Simulation summary

r²SCAN+rVV10 gives Y2NBr2 (P-3m1) a calculated energy gap of 0.00 eV.
PBE gives Fe₂TbH₂ (I4̄, #82) (remark: 4f levels left out) a calculated energy gap of 0.00 eV.
HSE06 gives Te₃Cl₂ (P2₁/c, #14) a calculated energy gap of 1.92 eV. Measurements on Te3Cl2 (P21/c) find a band gap of 1.35 eV (single crystal, electrical conductivity vs temperature).
HSEsol gives Ag₄RbBr₅ (F4̄3m, #216) a calculated energy gap of 2.18 eV.